Simulation summary

1. Cs2SiCl5Br (#107), in the unit cell of Cs2GeCl5Br: GGA-PBEsol (remark: without LO-TO splitting) maximum zone-center phonon frequency (no LO-TO splitting) 409 cm^-1
2. K2HfTeO6 (#225), uniaxial strain ∥ [001]: +2.4%, transverse dimensions constant: GGA-PBEsol (remark: without LO-TO splitting) maximum zone-center phonon frequency (no LO-TO splitting) 801 cm^-1
3. ScNb2Zn (P4/mmm): BEEF-vdW (remark: without LO-TO splitting) maximum zone-center phonon frequency (no LO-TO splitting) 246 cm^-1
4. Cs2Ba2AsSb (#99), P = 0.5 GPa: r²SCAN (remark: without LO-TO splitting) maximum zone-center phonon frequency (no LO-TO splitting) 121 cm^-1